First-principles data

half-Heusler NiTbSb (F-43m); DFT (r2SCAN); electron polaron mass 0.73 m_e
Bi2SeO10Te2 (C2/c); DFT (r2SCAN); electron polaron mass 6.3 m_e
ZrCa2S4 (Pbam); DFT (r2SCAN); electron polaron mass 1.6 m_e; hole polaron mass 1.7 m_e
ZrAsO4 (Cm); DFT (r2SCAN); electron polaron mass 2.7 m_e
γ-P3N5; DFT (r2SCAN); electron polaron mass 1.4 m_e
Ruddlesden-Popper ZrSr2O4; DFT (r2SCAN); electron polaron mass 2.3 m_e
BiBaO2I (Cmcm); DFT (r2SCAN); electron polaron mass 1.3 m_e
Hf3O3N2 (Cm); DFT (r2SCAN); electron polaron mass 2.4 m_e; hole polaron mass 3.4 m_e
V2O5 (C2/m); r2SCAN+rVV10 and r2SCAN; electron polaron mass 5.3 m_e; hole polaron mass 7.1 m_e
TiSrGeO5 (P21/c); DFT (r2SCAN); electron polaron mass 3.8 m_e
RhMgCuF6 (P42nm); DFT (r2SCAN); electron polaron mass 4.6 m_e
HoSeF (Pnma); DFT (r2SCAN); electron polaron mass 4.9 m_e